Computed values

Crystal	Space group	System	Method	Remark	Result
FeIrMnGa	No. 216	-	TM	-	electronic DOS in a window of about ±0.2 eV centered on the Fermi energy 0.671 states/eV per atom; Fermi velocity averaged over the Fermi surface 3.415 10⁵ m/s; DOS spin polarization near E_F -49.15 %; maximum site-projected spin moment 3.017 μ_B
Ce₂N₂Cl₅	No. 65	-	PBEsol+D3(BJ)-ATM	-	electronic DOS in a window of about ±0.2 eV centered on the Fermi energy 1.018 states/eV per atom
AlLu₂TaO₇	No. 63	-	PBEsol	-	V/N 12.0 Å³ per atom
Y₂FeCoGe₄	No. 5	Amm2 order	SevenNet-0 (machine-learned potential)	-	V/N 18.0 Å³ per atom
TaRuCoGa	No. 215	-	MACE-MPA-0 (machine-learned potential)	-	incompressibility 258 GPa
BaLaAlO₄	No. 107	-	r²SCAN	-	electron effective mass 0.64 m₀
hexagonal lanthanum oxysulphide	No. 164	+4.5% biaxial strain in the (0001) plane, other dimensions held	MACE-MPA-0 (machine-learned potential)	without LO-TO splitting	highest Γ-point phonon frequency 391 cm-1
ordered Ga₀.₇₅Al₀.₂₅Se₀.₇₅S₀.₂₅	No. 156	at 4.5 GPa	TPSSh	-	calculated smallest direct gap 2.190 eV; median of the optical transition energies 5.878 eV
Co₅Pt₂Ni	No. 160	-	PET-OMat-S (machine-learned potential)	-	heat of formation 0.02 eV per atom
Sc₄Ge₂N	No. 139	-	PET-OMat-S (machine-learned potential)	without LO-TO splitting	highest Γ-point phonon frequency 567 cm-1
TaMo₂C₂	No. 166	-	PBEsol	-	electronic DOS in a window of about ±0.2 eV centered on the Fermi energy 0.472 states/eV per atom; Hill-averaged shear modulus G_H 131.1 GPa; aggregate Young's modulus Y (VRH) 344.0 GPa; c11 550.8 GPa; c12 178.5 GPa; c13 195.1 GPa
NbNi₂Cu₃Al₂	No. 156	-	r²SCAN	-	V/N 13.2 Å³ per atom